First-principles data

We ran PET-MAD-S 1.6 (machine-learned potential) on Ga2 S2 Te1 in I4/mmm and found that its lowest optical-branch frequency at the BZ center (negative for an imaginary mode) is 46.24 cm⁻¹.